Simulation summary

formula & space group & case & theory & remark & result \\
\hline
hydroxylated α-Al2O3(0001), with 15.3 bridging OH per nm² & - & C atom (bonded to H, O and 2 C; C-O 1.43 Å, C-C 1.52 Å; one of 3 alike) of intact adsorbed Ti(OiPr)4, coverage 0.73 per nm² & r2SCAN+rVV10 & - & r(C-H) 1.10 Å; height h above the top non-H atom of the adsorbate-free slab 2.9 Å \\
amorphous In-Ga-Zn oxide (In:Ga:Zn = 2:3:1) & - & In atom (bonded to 5 O; 3.85 Å from the defect) at interstitial H (charge -1; as a hydroxyl; nearest metals Ga at 2.3 Å, Ga at 2.4 Å, Ga at 2.5 Å, In at 2.5 Å and In at 2.8 Å) & HSE06 on r2SCAN geometries & such values missed their lab check, which had only other elements; a learned potential made the glass; it may ionize in a larger cell; metals trap two of the electrons, and in HSE06 such forms are almost never as stable as charge +1 & ¹¹⁵In quadrupolar coupling constant C_Q -190 MHz \\
GaAs & F-43m & in tension along [111], other stresses relaxed & r2SCAN meta-GGA & not checked against measurements & engineering tensile strain at peak stress 15 % \\
3C-SiC (F-43m) with As on 3.7% of the C sites (1.8×10²¹ cm⁻³) & - & periodic array of neutral dopants, at the undoped r2SCAN lattice, no spin-orbit coupling & TASK on r2SCAN geometries & not checked against measurements & rms electron–impurity matrix element times supercell volume at momentum transfer 0.96 Å⁻¹, 0.89 eV from the band edge 80 eV Å³ \\
ruthenium (0001) (clean starting surface, added hydrogen coverage 1.3 nm⁻²) & - & recoil ejection of H from the surface, H knocked outward at 0° to the surface normal, no atom higher, 3 H-Ru bonds to the substrate, 0.76 nm² supercell at 0 K & PBEsol on r2SCAN geometries & the same calculation in r2SCAN missed its lab check on differences between elements' cohesive energies & single-point removal energy of neutral H with no geometry optimization 3.13 eV \\
Si-terminated CoSi2(111)/Ru(0001) coincidence interface containing interstitial B & - & solute coverage 1 atom per 0.86 nm², 7:13 coincidence cell, 5.2° rotation, Ru strained 2% and 2% & r2SCAN meta-GGA & not checked against measurements; an idealized interface, with no sites tried inside the Ru & segregation energy of the most favorable segregation site, with respect to an interstitial site in bulk CoSi2 (negative for binding) -2.73 eV \\
self-standing TiO2(210) film of 6 cationic layers derived from the bulk brookite structure & - & indices based on a 9.2 × 5.4 × 5.1 Å unit cell, bare surfaces & PBEsol on r2SCAN+rVV10 geometries & not checked against measurements & surface energy per unit area (mean of both faces) 0.81 J m⁻²; vacuum-level difference ΔE_vac between the two sides (absolute value) 0.02 eV \\
O-covered Mo(110) (0.50 ML, threefold sites, 2×1) & - & F atom (bonded to Si, and to Mo of the surface) of intact adsorbed SiF4, 0.89 nm⁻² coverage & RPBE ΔSCF on r2SCAN+rVV10 geometries & not checked against measurements; partly dissociated, with a bond stretched by over 18%; at best metastable, as a reacted form is lower & ΔBE(F 1s) vs. F bonded to Si in SiF4(g) (adsorbate-free surface work function Φ added) -4.96 eV \\
MFM capacitor of tetragonal (P4mm) BaTiO3 (001) with its TiC(001) top and bottom electrodes shorted & - & 16 cation planes thick, ending in TiO2 below and BaO above, rock-salt TiC strained to fit the film, abrupt single-domain model, polarized away from the top interface & r2SCAN+rVV10 & not checked against measurements & mean cation–anion relative polar displacement along the plane normal in the bulk 0.14 Å \\
reaction C6H6* → CHCHCHCHCHCH* on Co(0001) & - & - & RPBE//rev-vdW-DF2 & not checked against measurements & reaction energy at infinite separation of the adsorbed species 0.70 eV \\
single-layer GeS with the SnS-type structure & - & at +2% strain along the zigzag axis with the other axis held, uniform polarization reversal at fixed lattice, s is the path length over all atoms & r2SCAN+rVV10 & not checked against measurements & armchair component of the metal polar displacement at path length s = 0.21 Å 0.58 Å; armchair component of the metal polar displacement at path length s = 0.43 Å 0.45 Å; armchair component of the metal polar displacement at path length s = 0.71 Å 0.26 Å; armchair component of the metal polar displacement at path length s = 1.18 Å 0.02 Å; armchair component of the metal polar displacement at path length s = 1.52 Å 0.00 Å \\
clean Si(001)-2×1 & - & band of the symmetric stretch of H bonded to two Si (one mode per cell) at the reacting site after the step Si2H6(g) → Si2H5* + H* (at the two atoms of one dimer (bare Si and bare Si)), 2.4 nm² cell & r2SCAN+rVV10 & not checked against measurements; this method's intensities are noisy on Si and Ge, and weak ones by twofold or more; the product may have lower forms & IR intensity per cell from the dynamic dipole normal to the surface 9.1 km/mol \\
tantalum diboride & P6/mmm & aluminum diffusion by exchange with a vacancy, on the Ta sublattice, in a pair with one Ta vacancy & optB86b-vdW on r2SCAN geometries & not checked against measurements; activation energies built on it missed their lab check & activation energy for migration within the (001) plane 5.04 eV; upper bound on the migration barrier for three-dimensional diffusion 7.80 eV; highest saddle-point energy for solute jumps, relative to the most stable solute–vacancy pair 1.18 eV \\
iPrOH adsorbed on amorphous Si2N2O with 1.7 NH2, 3.4 OH and 3.4 NH per nm² & - & molecularly adsorbed at 0.85 per nm² & HSE06-D3//r2SCAN+rVV10 & not checked against measurements; one small patch, and a learned potential made the glass; the surface is metastable, as it has a lower form & Ead (negative values indicate attraction to the surface) -0.97 eV \\
anatase TiO2 with 1 Ba for Ti and 2 interstitial H in 16 formula units & - & lowest arrangement found, stress-free, space group C2, the ideal anatase cell's axes a ≤ b, single domain at 0 K and fixed strain & r2SCAN+rVV10 with PBEsol's Born charges and ε∞ & this method missed its lab check & isotropic average of the static dielectric tensor 37.6; static k-value in the a direction 41.9; εb(0) 41.9; static k value in the c direction 28.9 \\
carbon-bridged OSG (SiCOH) with bridging CH2:O = 1:3 (model Si32C16O48H32) & - & reaction Si-O + HF → Si-F + H-O of one molecule with one Si-O bond, one bond chosen as representative, 1.62 Å long, coordination 4 O at the attacked Si and 2 Si at the leaving O, angle at that O 144° & r2SCAN+rVV10 & this method missed its lab check on reaction energies; the glass is a bond-switching model & reaction energy ΔE referenced to the isolated molecule and the bare glass, negative if favorable 0.16 eV \\
C11b WSi2(110)/C11b WSi2(110) interface containing 7.1 × 10¹⁴ F atoms/cm² & - & from bottom to top, no twist between close-packed directions & LAK + Landauer transport & the same calculation in r2SCAN missed its lab check on sharp joins of pure metals; an idealized interface; sensitive to the cell, as the crystal has few channels; a lower structure may exist & resistance–area product (RA) 12.5 fΩ m²; mean electron reflection probability 60.9 %; Landauer–Büttiker conductance per unit area 0.04879 ×10¹⁵ S/m² \\
aqueous cleavage of the Si-O bond of Si(OH)3-OSi(OH)3 (a cluster model of SiO2) by water (helped by NH4⁺) & - & associative attack at 1 molar etchant, with 3 more water molecules included explicitly & ωB97M-V/C-PCM//B3LYP-D4 & this method missed its lab check; the change with temperature is unreliable & lg(k/s⁻¹) per bond from Eyring theory at 80 °C and c(etchant) = 1 mol/L -1.8 \\
the gas-phase dissociation Ga(AsH3) → Ga + AsH3 & - & - & CCSD(T)//ωB97X-D3(BJ) & not checked against measurements & D_0 0.10 eV \\
reaction Cu(acac)2* → Cu(acac)* + acac* on Al-terminated θ-CuAl2(001) precovered with 1.6 CH3CH(CH2)CH3 per nm² & - & 1.83 nm² cell, acac: acetylacetonate & harmonic transition-state theory on r2SCAN+rVV10//rev-vdW-DF2 & the same calculation in rev-vdW-DF2 missed its lab check on clean surfaces' barriers; the surface itself rearranges; counts from the reactant's rearranged layer; no saddle, as the path falls straight to the products; may be too fast, as any rise to the separated fragments isn't counted & log10 of the reactive sticking probability at 300 °C, assuming no blocking by the layer 0.0 \\
displacement of one H2O from [Cu(C3H4N2)(OH)] by C3H3N2⁻ to yield [Cu(C3H3N2)2]⁻ in water & - & ligand, in any protonation state: pyrazole & r2SCAN-D4/SMD//B3LYP-D4 with no outer waters & the same calculation in ωB97M-V/SMD missed its lab check; the method's mean absolute error on like measurements is 8.8 log units & base-10 logarithm of the binding constant K at 25 °C 8.8 \\
am-InGaZnO4 & - & Zn atom (bonded to 3 O; to 5 O without the defect; 1.78 Å from the defect) at an O vacancy (charge 0; the missing O was bonded to 1 Ga and 2 Zn; nearest metals Zn at 1.6 Å, Ga at 1.7 Å, Zn at 1.8 Å, Zn at 2.7 Å and Zn at 3.3 Å) & LAK on r2SCAN geometries & such values missed their lab check; a learned potential made the glass & QCC C_Q for Zn-67 -22.6 MHz \\
pristine Cu(111) & - & reaction Hf(NMe2)4 → C8H23HfN4* + H* (by C-H scission; Hf(NMe2)4 = tetrakis(dimethylamido)hafnium) at a full inhibitor layer of ethanol (bound by EtOH → C2H5O* + ½ H2; 4.7 per nm²), less one molecule per cell,, 1.48 nm² surface unit cell & rev-vdW-DF2//r2SCAN+rVV10 & not checked against measurements; the inhibitors move aside, over an unknown barrier & final-state energy with products adsorbed, relative to reactants at infinite separation 0.42 eV \\
an O vacancy near the interface of amorphous Al2O3 on amorphous In3GaZn2O8 & - & 2.8 Å into the amorphous In3GaZn2O8 from interface 2, at a site bonded to 1 Ga + 1 In + 1 Zn, Fermi level at the VBM of amorphous In3GaZn2O8, against O2 molecules & HISS & one site in one model; includes a wider rearrangement of the stack; not checked against measurements & E_form(q = 0) 3.68 eV \\